Calculations on brittle cleavage on a (111) plane containing an interstitial fluorine layer in cubic Cu [Fm-3m] (4.52 F per nm² or 1 per 4 primitive cells of the plane, neutral cell, cut between atomic planes 2.06 Å apart) with r²SCAN+rVV10 on r²SCAN geometries (remark: not checked against measurements) yield a change in work of separation per F solute atom vs. the undoped crystal, without surface relaxation of -2.73 eV, a peak cohesive stress in unrelaxed cleavage, approximated by the stress at r2SCAN's peak-stress opening of 10.2 GPa and a peak traction change Δσ_max/σ_max,0 relative to the pure crystal (estimated at the r²SCAN peak opening) of -57.7 %.